Calculated properties

hydroxylated α-Al2O3(0001), with 15.3 bridging OH per nm², band of the bend of OH bonded to two Al (mixed with the rock of CH3 bonded to Al; the 2nd highest in wavenumber of 3 such; 2 modes per cell) at the reacting site after the step O-SiMe3* + Al2Me6 → O-Al2Me5* + SiMe4 (earlier: SiMe3(NMe2) binds at O-H and loses NMe2 as HNMe2), 1.4 nm² cell by r²SCAN+rVV10 (remark: not checked against measurements; the product may have lower forms; less sure, as it couples to atoms that were held) -> surface-normal component of the infrared intensity per cell 7.6 km/mol
HfO2 on SiO2 (both amorphous), Si atom (bonded to 1 H at 1.45 Å and 3 O at 1.63 to 1.64 Å; bonded to the added H; 0.2 Å into the amorphous SiO2 from the interface) at interstitial H (charge -1; 0.4 Å into the amorphous SiO2 from the interface) in a stack by HSE06 ΔSCF (remark: atoms' shifts narrowly missed their lab check; one small model of the interface; includes a wider rearrangement of the stack; the frozen core made Si's shifts 12% too large in test molecules) -> Si 2p binding energy shift with respect to the same atom without the defect -0.93 eV
intermediate in the aqueous cleavage of the Si-Si bond of SiH3-SiH3 (a cluster model of silicon) by HF, 6 further explicit waters, etchant at 1 mol/L, associative path; at this point: adduct by B3LYP-D4/C-PCM -> interatomic distance r(Si-Si) for the bond to the departing group 2.348 angstrom, d(Si–F) of the new bond 1.891 angstrom, bond angle between the newly attached and departing groups 92 °
the aqueous cleavage of the Sc-N bond of Sc(OH)2(H2O)-NHSc(OH)2(H2O) (a cluster model of ScN) by OH⁻, 3 further explicit waters, etchant at 1 mol/L, hydrolysis by ωB97M-V/SMD//B3LYP-D4 (remark: this method missed its lab check; includes the metal's uptake of water; the metal may hold too few waters; forms with a further bridge, which can be much lower, were left out) -> Gibbs free energy of the product complex relative to the separated reactants at 25 °C -150.2 kJ/mol
thermal ALD of NiSi on Ni/Si-terminated NiSi(010) (axes b < a < c) from Ni(iPr-amd)2, then Si3H8, doses: 10 Pa for 2 s then 100 Pa for 10 s, with 5 s purges, iPr-amd: N,N'-diisopropylacetamidinate by a mean-field microkinetic model on r²SCAN+rVV10//rev-vdW-DF2 (worse than guessing on published processes) (remark: this model missed its lab check; growth from the precursor alone may be false; the precursor already loosens a ligand as it lands; the model has no sink for the precursor's carbon, so any that stays limits growth; saturation is unsure, as dense layers rebuild the surface; no growth of NiSi, with solid Si3N4 favoured; that may be false, as this functional puts deposition too far uphill) -> net Ni gain per ALD cycle at a substrate temperature of 100 °C 0.00 atoms/nm², net Si gain per ALD cycle at a substrate temperature of 100 °C 0.00 atoms/nm², net Ni gain per ALD cycle at a substrate temperature of 300 °C 0.00 atoms/nm², net Si gain per ALD cycle at a substrate temperature of 300 °C 0.00 atoms/nm², net Ni gain per ALD cycle at a substrate temperature of 400 °C 0.00 atoms/nm², net Si gain per ALD cycle at a substrate temperature of 400 °C 0.00 atoms/nm²
SiH3SiH2SiH2 adsorbed on Si-terminated IrSi(011) (axes b < a < c) precovered with 2.5 CH2CHCH2 per nm², 1.57 nm² cell by rev-vdW-DF2 (remark: the layer rearranges into a higher form than its reference, and a lower one may exist; an adsorbate has partly split; an adsorbed state may be short-lived) -> net Bader charge of the adsorbate 0.78 e, work function change upon adsorption, ΔΦ 0.09 eV, largest harmonic frequency of the adsorbed species 2109 cm-1
bare tetragonal SrTiO3(001), TiO2-ended, ordered monolayer of the sulfonic acid C12H26O3S (R-SO3H → RSO3* + H*, R = dodecyl, H* on a surface anion), packing density 2.2 molecules/nm², 2 per supercell by optB88-vdW on rev-vdW-DF2 geometries (remark: not checked against measurements) -> reaction energy per molecule relative to the uncoated surface and gas-phase molecules (negative = favorable) -4.00 eV
rhombohedral BaTiO3, Pd-for-Ba substitution by G0W0@r²SCAN + r²SCAN relaxation energies (remark: less sure for a partly filled d or f shell; a charge may not be stable; the host's gap is unsure; not converged with the cell's size; not checked against measurements) -> (2+/+) thermodynamic transition level above the valence band edge 0.97 eV, (+/0) thermodynamic transition level above the valence band edge 1.18 eV
S-doped BAs (F-43m, 3.12% of As sites substituted, 1.1×10²¹ cm⁻³), periodic neutral impurities, r2SCAN lattice of the undoped host, spin-orbit coupling neglected by r2SCAN (remark: the same calculation in HSE06 missed its lab check) -> m*_opt (undoped host, rigid bands, same electron concentration) 0.373 m_0, unscreened free-carrier plasma energy from rigid filling of the undoped host's conduction bands to the same electron concentration 2.06 eV
thermal ALD of Ni on Ni(111) from Ni(CH2CHCH2)Cp, then H2, doses: 10 Pa for 2 s then 100 Pa for 10 s, with 5 s purges by a mean-field microkinetic model on r²SCAN+rVV10//rev-vdW-DF2 (worse than guessing on published processes) (remark: this model missed its lab check; the model has no sink for the precursor's carbon, so any that stays limits growth; the window has gaps) -> lower limit of the ALD temperature window (scanned from 50 to 400 °C) 150 °C
O vacancy with added N near the interface of amorphous Al2O3 on β-Ga2O3(-201), within non-crystalline Al2O3, 0.7 Å from interface no. 2 by r2SCAN (remark: one site in one model; the same calculation in HSE06 missed its lab check) -> (0/-1) charge transition level above the VBM of β-Ga2O3 1.57 eV
Si0.5Ge0.5(100)-(2×1), with one Cl on each dimer atom, etch step (*Ge)(*Si)GeCl2 + HCl(g) → (*Ge)GeCl3 + *SiH (HCl breaking the Ge-Si back bond; once the site has reacted with 1 HCl), at the Ge that starts bonded to Cl at 2.17, Cl at 2.18, Si at 2.41 and Ge at 2.45 Å, whose 2.41 Å bond breaks, 1.22 nm² cell by r²SCAN+rVV10 (remark: includes the strain of a crowded layer; one random arrangement of the alloy) -> Δμz per cell (TS − initial surface, z pointing out of the surface) 0.05 e Å, transition-state Hirshfeld charge of the reacting silicon atom -0.04 e, transition-state Hirshfeld charge of the reacting germanium atom 0.26 e, transition-state Hirshfeld charge of the reacting chlorine atom 0.00 e, transition-state Hirshfeld charge of the reacting hydrogen atom 0.00 e, outward dipole moment of the cell with the products adsorbed, relative to the unreacted surface -0.01 e Å
Sc-site Co at the commensurate Al3Sc(111)/TiN(111) heterointerface, Ti-terminated on the TiN side, solute on an Sc site, 2.9 Å from the interface, 0.87 nm²/solute, 1:4 matched surface cells, rotated 0°, TiN strained by -3.4%/-3.4% by r2SCAN (remark: not checked against measurements; an idealized interface, with no sites tried inside the TiN) -> ΔE_seg from a substitutional site in bulk Al3Sc (negative = attractive) -0.01 eV
gas-phase dissociation YCp2H → YCp2 + H by B2GP-PLYP-D3(BJ)//ωB97X-D3(BJ) (remark: not checked against measurements) -> bond dissociation energy (BDE) at 0 K 3.13 eV
N on O's site with added H near the interface of amorphous HfO2 on amorphous InGa3Zn2O8, 2.3 Å into the amorphous InGa3Zn2O8 from interface 1 by HSE06 (remark: one site in one model; this method missed its lab check) -> isotropic N-14 hyperfine coupling constant of the atom with the largest spin density, charge state +1 45.2 MHz
W [Im-3m], substitutional La by r2SCAN -> q_Bader(La) 0.39 e, La magnetic moment 0 μB, Ω_rel 7.8 Å³, shortest La-W interatomic distance 2.79 angstrom
MoF6* → MoF5* + F* on Mo(321) precovered with 5.4 CH3/nm², surface cell area 1.11 nm² by rev-vdW-DF2 (remark: further bonds break past the saddle) -> transition-state Mo–F bond length for the bond being broken 2.52 angstrom, transition-state imaginary-mode wavenumber with immobile slab atoms, sign dropped 59 cm-1, net Bader charge of the adsorbate at the transition state -2.04 e, zero-point vibrational energy correction to the forward reaction barrier -0.01 eV
wurtzite GaN, Li–Ge defect pair (Li_{Ga}–Ge_{Ga}), lowest-energy configuration for each charge state by DD-r²SCAN (remark: not checked against measurements) -> relaxation volume at charge +1, Fermi level at the top of the valence band 2.5 Å³, relaxation volume for q = +1, EF at the CBM 8.5 Å³, formation energy shift per percent of tensile biaxial (001) strain, q = +1, at EF = EV -104 meV/%, lowest slope of formation energy vs. tensile strain among defect orientations, uniaxial stress along [100], charge +1, Fermi level at the valence band maximum -53 meV/%, max ∂E_form/∂ε for [100] uniaxial stress, tension positive, maximum taken over orientations, charge state q = +1, εF = VBM -13 meV/%
step Ir(acac)3* → Ir(acac)2* + acac* on the (111) face of iridium precovered by 1.9 acetylacetonate adsorbates per nm², 1.61 nm² cell, acac: acetylacetonate by harmonic transition-state theory on rev-vdW-DF2 (remark: this method missed its lab check on clean surfaces' barriers; an adsorbed state may be short-lived; the barrier may be too high, as the path starts above the reactants' lowest state; DFT didn't follow the whole path; may be too fast, as any rise to the separated fragments isn't counted) -> log10 k_fwd (s⁻¹) at 200 °C -12.1, log10 k_fwd (s⁻¹) at 300 °C -8.4, log10 k_fwd (s⁻¹) at 400 °C -5.8
In-Y co-doped wurtzite AlN with 16.7% In and 16.7% Y on the cation sites, stress-free, single Al32In8Y8N48 special quasirandom structure, lowest-barrier path found without constraints for polarization reversal in 48 formula units by HSE06 on r²SCAN+rVV10 geometries -> calculated bandgap energy (at the transition state) 3.32 eV
adsorbed CH2NH → adsorbed CH2N + adsorbed H on θ-CuAl2(101) with Al/Cu termination by harmonic transition-state theory on rev-vdW-DF2 (remark: this method missed its lab check on barriers) -> log10 k_fwd (s⁻¹) at 200 °C 2.2, log10 k_fwd (s⁻¹) at 300 °C 4.1, log10 k_fwd (s⁻¹) at 400 °C 5.5, log₁₀(k_−1/s⁻¹), reverse step, per site with θ = 1 for each reacting adsorbate, T = 300 °C 3.3, log10 of the reactive sticking probability at 300 °C -0.2
cubic BAs [F-43m], Ni-for-B substitution, q = +1 by r2SCAN (remark: rough, as its electronic state depends on the k-points) -> Ni–As distance to the 2 nearest As neighbors 2.18 angstrom, Ni–As bond-stretching force constant (2 nearest As neighbours) 11.9 eV/Å², nickel–arsenic separation for the 3rd to 4th closest neighbouring arsenic atoms 2.24 angstrom, radial force constant per pair for the 3rd to 4th shortest Ni–As distances 8.4 eV/Å²
CH3C(CH2)NCHCHNC(CH3)CH3(ads) → CH3C(CH3)NCHCHN(ads) + CH3CCH2(ads) on NiAl(100) with Al termination by harmonic transition-state theory on rev-vdW-DF2 (remark: this method missed its lab check on barriers; the barrier may be too low, as DFT didn't follow the whole path) -> log10 k_fwd (s⁻¹) at 200 °C 5.9, log10 k_fwd (s⁻¹) at 300 °C 7.3, log10 k_fwd (s⁻¹) at 400 °C 8.3, log₁₀(k_−1/s⁻¹), reverse step, per site with θ = 1 for each reacting adsorbate, T = 300 °C 5.5
hydroxylated β-Ga2O3(010) (5.8 terminal OH/nm², 5.8 bridging OH/nm²), surface O atom (bonded to H and Ga, and to Ga of the adsorbate; 0.3 Å below the adsorbate-free surface's top heavy atom) beside the adsorbed product of the step O-GaEt2* + H2O → O-GaEt(OH)* + C2H6 (earlier: GaEt3 binds at O-H and loses Et as C2H6), adsorbed at a surface density of 0.73 × 10¹⁴ per cm² by r²SCAN ΔSCF on r²SCAN+rVV10 geometries (remark: its lab check passed, but had no case like this; the product may have lower forms) -> BE(O 1s) relative to E_vac of the surface prior to adsorption (single-line experimental calibration) 537.88 eV, XPS chemical shift of O 1s from the substrate component 2.14 eV, initial-state contribution to the O 1s core-level shift relative to the substrate peak 1.19 eV, final-state component of the O 1s CLS (referenced to the substrate line) 0.95 eV
baddeleyite-type HfO2, Zr–Mg defect pair (Zr_{Hf}–Mg_{Hf}), charge -1, spin 1/2, about C1 symmetry, nucleus: Zr with 7 O at 1.97 to 2.32 Å, part of the defect, 4.33 Å from the atom with the most spin by r²SCAN on HSE06 geometries (remark: this charge is never the stable one; the isotropic part is numerically unsure by about 3 MHz; the isotropic part lacks core polarization; in a test radical the isotropic part was over 25% off the all-electron value) -> isotropic component of the ⁹¹Zr hyperfine tensor -0.78 MHz
atomic hydrogen incorporated interstitially just below the Sc-terminated (010) facet of ScSi, axes c < a < b, the most weakly bound atom of an adsorbed layer of 10.3 H atoms/nm² (6 per cell), with the others left on the surface, most stable site 2.15 to 4.3 Å deep by RPBE on rescaled rev-vdW-DF2 geometries (remark: the same calculation in rev-vdW-DF2 missed its lab check on pure metals) -> energy relative to the adsorbed state H* -0.08 eV
Ge(001)-(2×1):Cl surface, apart from the reacting sites, reaction SiH3CH3(g) → SiH3* + CH3* (dissociative adsorption) at the two atoms of one dimer (bare Ge and bare Ge), 2.56 nm² surface cell by rev-vdW-DF2//r²SCAN+rVV10 (remark: r2SCAN+rVV10 missed its lab check on barriers; a higher saddle may lie on the way) -> ΔE‡ (from the adsorbed state) 1.73 eV, transition state energy with respect to the isolated reactants 0.90 eV, activation energy of the reverse reaction 2.30 eV
SiF4···(CH3)2NNH2 precursor complex on the gas-phase protolysis pathway to SiF3NHN(CH3)2 + HF, spin singlet by ωB97M-V//ωB97X-D3(BJ) (remark: not checked against measurements) -> relative enthalpy ΔH at 298 K (isolated reactants taken as zero) -53.6 kJ/mol
pristine hexagonal-phase La2O3(0001) slab after HBr adsorption at 0.8 per nm², 1.20 nm² surface cell by r²SCAN+rVV10 (remark: from a provisional projection) -> mean ICOHP of the intact O–La back bonds before modification, for surface O bonded to 1 H of the added atoms -4.56 eV, ⟨ICOHP⟩ of intact O–La backbonds, after modification, surface O with 1 added H -2.83 eV
V_O defect in amorphous In-Si oxide, In/Si = 14/1, averaged over sites by DD-PBE0 (remark: a learned potential made the glass; not checked against measurements; only 6 of 24 sites gave a value; in r2SCAN it would probably ionise first at most sites; a larger cell would probably lower r2SCAN's barrier at most sites) -> Em,min for one vacancy hop, q = 0 1.54 eV
2×1-reconstructed (100) face of silicon with one hydrogen atom chemisorbed on every dimer atom, band of the rock of BH2 bonded to B (mixed with the wag of H bonded to two B; one mode per cell) at the reacting site after the step Si-H* + B2H6 → Si-B2H5* + H2, cell area 1.2 nm² by rev-vdW-DF2 (remark: the product may have lower forms) -> harmonic wavenumber 871 cm-1
gas-phase reaction Hf(OH)(OMe)3 → Hf(OMe)3 + OH by PBE0-D3(BJ) (remark: not checked against measurements) -> reaction entropy at a temperature of 298 K and a pressure of 1 bar 142 J/(mol K)